According to MEAM (force field), Mo₃Pt₅ [No. 25] has a mean atomic volume of 15 Å3/atom.